DFT results

Crystal & System & Functional & Remark & Result \\
\hline
hydrogenated amorphous silicon carbide (SiC:H) with 42% H (modelled as Si40C44H60) & reaction Si-H + CH3OH → Si-OCH3 + H2 of one molecule with one Si-H bond, at one 1.48 Å bond picked as typical, with the attacked Si bonded to 1 H, 1 C and 2 Si, and the leaving H to 1 Si & transition-state theory on r2SCAN+rVV10 & not checked against measurements; the glass is a bond-switching model; may be several orders of magnitude too high; no tunnelling or back reaction & base-10 logarithm of the unimolecular rate constant in s⁻¹ for reaction of the pre-reactive complex at 25 °C -26.9; log10 of the rate in s⁻¹, normalized per bond, at the equilibrium gas loading for 1 bar and 25 °C -38.6 \\
inward diffusion of H at the Si-terminated hexagonal MoSi2(10-11) surface & the most weakly bound atom of an adsorbed layer of 9.8 H atoms/nm² (7 per cell), with the others left on the surface, from its most stable site up to 2.15 Å deep to that 2.15 to 4.3 Å deep, no tunneling & rev-vdW-DF2 + harmonic transition-state theory & not checked against measurements & common logarithm of the first-order rate constant (s⁻¹) at 200 °C 6.9; common logarithm of the first-order rate constant (s⁻¹) at 300 °C 8.0; common logarithm of the first-order rate constant (s⁻¹) at 400 °C 8.8 \\
outward migration of hydrogen at the Al/Ru-terminated (110) surface of RuAl & H overlayer of 10.5 nm⁻² (8/cell), least-bound adatom moving from its lowest-energy site at 2.15–4.3 Å depth to its lowest-energy site at ≤ 2.15 Å, the rest remaining on the surface, no tunnelling correction & r2SCAN+rVV10 + harmonic transition-state theory on rescaled rev-vdW-DF2 geometries and vibrations & not checked against measurements; the slab may have a lower magnetic state & common logarithm of the first-order rate constant (s⁻¹) at 200 °C 11.5; common logarithm of the first-order rate constant (s⁻¹) at 300 °C 11.8; common logarithm of the first-order rate constant (s⁻¹) at 400 °C 12.0 \\
a-La$_{2}$Hf$_{2}$O$_{7}$ & reaction La-O + NH3 → La-NH2 + H-O of one molecule with one La-O bond, single typical site, bond length 2.55 Å, first shell of target La: 8 O, of leaving O: 1 Hf and 3 La, angles to the bond at O: 101°, 111°, 115° & transition-state theory on r2SCAN+rVV10 & not checked against measurements; a learned potential made the glass; other bonds change too; may be several orders of magnitude too high; the search is unsure in glasses with a metal; the attacked bond doesn't fully break; a higher saddle may lie on the way; no tunnelling or back reaction & base-10 logarithm of the unimolecular rate constant in s⁻¹ for reaction of the pre-reactive complex at 25 °C 12.2 \\
out-diffusion of C at the C54-TiSi$_{2}$(131) surface terminated by both Si and Ti & axes a < b < c, 1.4 C atoms/nm², from its most stable site 2.15 to 4.3 Å deep to that up to 2.15 Å deep & r2SCAN+rVV10 + harmonic transition-state theory on rescaled rev-vdW-DF2 geometries and vibrations & not checked against measurements & common logarithm of the first-order rate constant (s⁻¹) at 200 °C 6.6; common logarithm of the first-order rate constant (s⁻¹) at 300 °C 7.7; common logarithm of the first-order rate constant (s⁻¹) at 400 °C 8.5 \\
a-HfSiO$_{4}$ & reaction Si-O + H2S → Si-SH + H-O of one molecule with one Si-O bond, one scissile bond (1.63 Å, chosen for a low TS), attacked Si center bound to 4 O, leaving-group O to 1 Si and 1 Hf at 121° to the scissile bond & transition-state theory on r2SCAN+rVV10 & not checked against measurements; a learned potential made the glass; other bonds change too; may be several orders of magnitude too high; the search is unsure in glasses with a metal; the highest of 2 saddles; includes the molecule's move from another atom, where it may react more easily; rough, as the saddle's unstable mode wasn't resolved; no tunnelling or back reaction & base-10 logarithm of the unimolecular rate constant in s⁻¹ for reaction of the pre-reactive complex at 25 °C -14.8 \\
sulfur ingress at the (110) face of tantalum & sulfur at 1.6 atoms per nm², moving from its lowest energy minimum at depths up to 2.15 Å to its lowest at depths of 2.15 to 4.3 Å & r2SCAN+rVV10 + harmonic transition-state theory on rescaled rev-vdW-DF2 geometries and vibrations & not checked against measurements; a host atom moved far off its site; the saddle leads to a state with a displaced host atom & common logarithm of the first-order rate constant (s⁻¹) at 200 °C -9.2; common logarithm of the first-order rate constant (s⁻¹) at 300 °C -5.4; common logarithm of the first-order rate constant (s⁻¹) at 400 °C -2.7 \\
outward migration of nitrogen at the Si/Ti-terminated (0001) surface of Ti$_{5}$Si$_{3}$ & adsorbed nitrogen at 4.2 atoms per nm² (2 per cell), only the most loosely bound atom below the surface, moving from its most favorable site between 2.15 and 4.3 Å deep to the most favorable one at most 2.15 Å deep & RPBE + harmonic transition-state theory on rescaled rev-vdW-DF2 geometries and vibrations & not checked against measurements & common logarithm of the first-order rate constant (s⁻¹) at 200 °C -20.0; common logarithm of the first-order rate constant (s⁻¹) at 300 °C -14.3; common logarithm of the first-order rate constant (s⁻¹) at 400 °C -10.2 \\
a-LaAlO$_{3}$ & reaction Al-O + CH3OH → Al-OCH3 + H-O of one molecule with one Al-O bond, at one 1.72 Å bond chosen for a low-energy saddle point, where the Al under attack has 4 O neighbours and the leaving O has 1 Al and 2 La, its other bonds lying at 103° and 143° to this one & transition-state theory on r2SCAN+rVV10 & not checked against measurements; a learned potential made the glass; other bonds change too; the search is unsure in glasses with a metal; includes the molecule's move from another atom, where it may react more easily; rough, as the saddle's unstable mode wasn't resolved; the attacked bond doesn't fully break; a higher saddle may lie on the way; no tunnelling or back reaction & base-10 logarithm of the unimolecular rate constant in s⁻¹ for reaction of the pre-reactive complex at 400 °C 9.3; base-10 logarithm of the unimolecular rate constant in s⁻¹ for reaction of the pre-reactive complex at 900 °C 11.0 \\
indiffusion of atomic oxygen at the nickel/silicon-terminated NiSi(010) surface & axis order b < a < c, weakest-bound atom of the adsorbed O layer, 5.2 nm⁻² or 3 per cell, with the others on the surface, most stable surface site to most stable site (depth ≤ 2.15 Å) & BEEF-vdW + harmonic transition-state theory on rescaled rev-vdW-DF2 geometries and vibrations & not checked against measurements; a lower route may have been missed & common logarithm of the first-order rate constant (s⁻¹) at 200 °C -10.6; common logarithm of the first-order rate constant (s⁻¹) at 300 °C -6.5; common logarithm of the first-order rate constant (s⁻¹) at 400 °C -3.6 \\
oxygen ingress at the (111) face of rhodium & 14.2 O/nm² adlayer (8/cell), weakest-bound atom, subsurface ≤ 2.15 Å deep → 2.15–4.3 Å deep, most stable site of each range, rest on the surface & rev-vdW-DF2 + harmonic transition-state theory & not checked against measurements & common logarithm of the first-order rate constant (s⁻¹) at 200 °C -5.1; common logarithm of the first-order rate constant (s⁻¹) at 300 °C -1.9; common logarithm of the first-order rate constant (s⁻¹) at 400 °C 0.3 \\
diffusion of subsurface N toward the Al-terminated θ-CuAl$_{2}$(001) surface & adsorbed nitrogen at 5.5 atoms per nm² (4 per cell), only the most loosely bound atom below the surface, moving from its most favorable site between 2.15 and 5 Å deep to the most favorable one at most 2.15 Å deep & BEEF-vdW + harmonic transition-state theory on rescaled rev-vdW-DF2 geometries and vibrations & not checked against measurements & common logarithm of the first-order rate constant (s⁻¹) at 200 °C 1.9; common logarithm of the first-order rate constant (s⁻¹) at 300 °C 3.9; common logarithm of the first-order rate constant (s⁻¹) at 400 °C 5.3 \\
a-Hf$_{2}$Si$_{2}$O$_{5}$N$_{2}$ & reaction Si-O + HCl → Si-Cl + H-O of one molecule with one Si-O bond, at one Si–O–Si linkage of 176°, 1.61 Å breaking bond selected for a low-energy saddle point, target Si bonded to 3 O and 1 N, leaving O to 2 Si & transition-state theory on r2SCAN+rVV10 & not checked against measurements; a learned potential made the glass; the search is unsure in glasses with a metal; includes the molecule's move from another atom, where it may react more easily; the attacked bond doesn't fully break; a higher saddle may lie on the way; no tunnelling or back reaction & base-10 logarithm of the unimolecular rate constant in s⁻¹ for reaction of the pre-reactive complex at 400 °C 7.0; base-10 logarithm of the unimolecular rate constant in s⁻¹ for reaction of the pre-reactive complex at 900 °C 9.3 \\
oxygen ingress at the (10-11) face of ruthenium & most weakly bound O adatom at a coverage of 15.1 atoms/nm² (10 per cell), the rest remaining adsorbed, from its most stable surface site to its most stable subsurface site within 2.15 Å of the surface & r2SCAN+rVV10 + harmonic transition-state theory on rescaled rev-vdW-DF2 geometries and vibrations & not checked against measurements; a lower route may have been missed; the highest saddle may be that of a move along the surface & common logarithm of the first-order rate constant (s⁻¹) at 200 °C -10.0; common logarithm of the first-order rate constant (s⁻¹) at 300 °C -6.0; common logarithm of the first-order rate constant (s⁻¹) at 400 °C -3.2 \\
migration of the N atom deeper into IrSi at its Si-terminated (011) surface & axis order b < a < c, weakest-bound atom of the adsorbed N layer, 5.1 nm⁻² or 4 per cell, with the others on the surface, most stable surface site to most stable site (depth ≤ 2.15 Å) & RPBE + harmonic transition-state theory on rescaled rev-vdW-DF2 geometries and vibrations & not checked against measurements; the layer reconstructs the surface, and other reconstructions may be lower; metastable, as a structure with two adatoms bonded lies lower; a whole plane shifted sideways, so it may depend on the slab's size; the saddle leads to a state with another adatom moved & common logarithm of the first-order rate constant (s⁻¹) at 200 °C -13.9; common logarithm of the first-order rate constant (s⁻¹) at 300 °C -9.2; common logarithm of the first-order rate constant (s⁻¹) at 400 °C -5.9 \\
subsurface B migration toward the (110) surface of Cu & 1.8 B atoms/nm², from the most stable subsurface site within 2.15 Å of the surface to the most stable surface site & RPBE + harmonic transition-state theory on rescaled rev-vdW-DF2 geometries and vibrations & not checked against measurements; a host atom moved far off its site; the saddle leads to a state with a displaced host atom & common logarithm of the first-order rate constant (s⁻¹) at 200 °C 10.3; common logarithm of the first-order rate constant (s⁻¹) at 300 °C 10.7; common logarithm of the first-order rate constant (s⁻¹) at 400 °C 11.1 \\